Computed values

## NaGaSn7 (P-43m)
r2SCAN+rVV10 results
density: 5.50 g/cm³
energy above competing phases: 22 meV/atom
cohesive energy: 3.23 eV/atom
states at Fermi level: 0.02 per eV per atom

## AlSiTe<sub>3</sub> (P-31m)
r2SCAN+rVV10 results
density: 4.99 g/cm³
energy above competing phases: -15 meV/atom
cohesive energy: 3.54 eV/atom

## La<sub>2</sub>YCuO<sub>5</sub> (P2<sub>1</sub>/m)
r2SCAN results
density: 5.47 g/cm³
energy above competing phases: 69 meV/atom
cohesive energy: 6.49 eV/atom

## Sc<sub>3</sub>NbFe<sub>6</sub>Al<sub>2</sub> (P3m1)
r2SCAN results
density: 5.75 g/cm³
energy above competing phases: 15 meV/atom
cohesive energy: 4.71 eV/atom
states at Fermi level: 0.47 per eV per atom

## IrO3(NO2)2 (P42/mnm)
r2SCAN+rVV10 results
density: 3.88 g/cm³
energy above competing phases: 317 meV/atom
cohesive energy: 3.84 eV/atom
states at Fermi level: 0.19 per eV per atom

## BaPbCr<sub>2</sub>O<sub>5</sub> (P-1)
r2SCAN+U results
density: 6.50 g/cm³
energy above competing phases: 26 meV/atom

## Pt<sub>4</sub>Ge (I4<sub>1</sub>/amd)
r2SCAN results
density: 17.60 g/cm³
energy above competing phases: 15 meV/atom
cohesive energy: 5.56 eV/atom
states at Fermi level: 0.41 per eV per atom

## Ge<sub>2</sub>MoS<sub>7</sub> (P2)
r2SCAN results
density: 3.20 g/cm³
energy above competing phases: 37 meV/atom
cohesive energy: 3.90 eV/atom

## In2GeSe5 (R-3m)
r2SCAN+rVV10 results
density: 6.03 g/cm³
energy above competing phases: 224 meV/atom
cohesive energy: 3.17 eV/atom
states at Fermi level: 0.18 per eV per atom

## Ta(CN<sub>2</sub>)N (P4<sub>2</sub>/m)
r2SCAN+rVV10 results
density: 5.76 g/cm³
energy above competing phases: 132 meV/atom
cohesive energy: 6.67 eV/atom

## InCr<sub>2</sub>BS<sub>6</sub> (R-3)
r2SCAN+rVV10 results
density: 3.84 g/cm³
energy above competing phases: 54 meV/atom
cohesive energy: 4.28 eV/atom

## Ti5Si3 (I4/mcm)
r2SCAN results
density: 4.37 g/cm³
energy above competing phases: 47 meV/atom
cohesive energy: 5.43 eV/atom
states at Fermi level: 0.68 per eV per atom
measured: Ti5Si3 (hexagonal, P63/mcm): density = 4.32 g/cm³ (X-ray density)

## Ta<sub>2</sub>Ru<sub>3</sub> (I4/mmm)
r2SCAN results
density: 14.15 g/cm³
energy above competing phases: 122 meV/atom
cohesive energy: 7.26 eV/atom
states at Fermi level: 0.51 per eV per atom

## ZnWN<sub>2</sub> (R3m)
r2SCAN results
density: 10.97 g/cm³
energy above competing phases: 18 meV/atom
cohesive energy: 5.18 eV/atom

## BaTi<sub>18</sub>N<sub>18</sub> (Cmmm), spin-unpolarized
r2SCAN results
density: 5.17 g/cm³
cohesive energy: 6.49 eV/atom
states at Fermi level: 0.433 per eV per atom

## Ni<sub>3</sub>SnTeO<sub>8</sub> (R-3m)
r2SCAN+U results
density: 5.87 g/cm³
energy above competing phases: 413 meV/atom
states at Fermi level: 0.34 per eV per atom

## ZrNbFe2Co2AlSn (P-4m2)
r2SCAN+rVV10 results
density: 8.14 g/cm³
energy above competing phases: 116 meV/atom
cohesive energy: 5.26 eV/atom
states at Fermi level: 0.31 per eV per atom

## Bi<sub>2</sub>CrS<sub>4</sub> (P2<sub>1</sub>/m)
r2SCAN+rVV10 results
density: 6.28 g/cm³
energy above competing phases: 58 meV/atom
cohesive energy: 3.62 eV/atom
states at Fermi level: 0.05 per eV per atom

## YTiN (P6<sub>3</sub>/mmc)
r2SCAN results
density: 5.18 g/cm³
energy above competing phases: 280 meV/atom
cohesive energy: 5.63 eV/atom
states at Fermi level: 0.65 per eV per atom

## rock-salt YN (Fm-3m)
r2SCAN results
density: 5.82 g/cm³
energy above competing phases: -335 meV/atom
cohesive energy: 6.42 eV/atom
measured: density = 5.89 g/cm³ (X-ray density), cohesive energy = 1197 kJ/mol (heats of formation)

## In<sub>3</sub>O<sub>4</sub> (Immm)
r2SCAN results
density: 6.53 g/cm³
energy above competing phases: 173 meV/atom
cohesive energy: 4.24 eV/atom
states at Fermi level: 0.01 per eV per atom

## Mg<sub>3</sub>NF<sub>3</sub> (Pm-3m)
r2SCAN results
density: 3.21 g/cm³
energy above competing phases: -15 meV/atom
cohesive energy: 4.61 eV/atom
measured: density = 3.18 g/cm³ (cubic, X-ray density, powder X-ray diffraction)

## GdIn<sub>3</sub>O<sub>6</sub> (P2<sub>1</sub>2<sub>1</sub>2<sub>1</sub>)
r2SCAN results
density: 7.54 g/cm³
energy above competing phases: 37 meV/atom
cohesive energy: 5.11 eV/atom

## Cu2RhTiO6 (P-1)
r2SCAN results
density: 5.96 g/cm³
energy above competing phases: 75 meV/atom
cohesive energy: 5.01 eV/atom
states at Fermi level: 0.18 per eV per atom

## TaVGe<sub>2</sub> (R3)
r2SCAN results
density: 10.06 g/cm³
energy above competing phases: 85 meV/atom
cohesive energy: 5.37 eV/atom
states at Fermi level: 0.40 per eV per atom

## HfMnSn<sub>2</sub> (Cmmm), spin-unpolarized
r2SCAN results
density: 10.44 g/cm³
cohesive energy: 3.96 eV/atom
states at Fermi level: 1.216 per eV per atom

## Fe9Ge (C2)
r2SCAN results
density: 7.82 g/cm³
energy above competing phases: 100 meV/atom
cohesive energy: 4.54 eV/atom
states at Fermi level: 0.50 per eV per atom
measured: Fe0.9Ge0.1 (α solid solution, Im-3m): density = 7.97 g/cm³ (heat treated at 1000 C)

## YMo (C2/m)
r2SCAN results
density: 6.30 g/cm³
energy above competing phases: 97 meV/atom
cohesive energy: 4.78 eV/atom
states at Fermi level: 0.81 per eV per atom

## Hf<sub>3</sub>O<sub>4</sub> (Cmc2<sub>1</sub>)
r2SCAN results
density: 10.32 g/cm³
energy above competing phases: 79 meV/atom
cohesive energy: 7.54 eV/atom
states at Fermi level: 0.11 per eV per atom

## CuGe2As3 (Cc)
r2SCAN results
density: 5.45 g/cm³
energy above competing phases: -15 meV/atom
states at Fermi level: 0.03 per eV per atom

## GaSi<sub>5</sub> (Cmce)
r2SCAN results
density: 2.88 g/cm³
energy above competing phases: 23 meV/atom
cohesive energy: 4.34 eV/atom
states at Fermi level: 0.07 per eV per atom

## Li<sub>2</sub>FeF<sub>4</sub> (Pbam)
r2SCAN+U results
density: 3.23 g/cm³
energy above competing phases: 31 meV/atom